## L12-ordered Au3Cu, (111) surface plane, slab thickness = 9.2 Å
EAM (force field) results
surface energy: 1.3 J/m²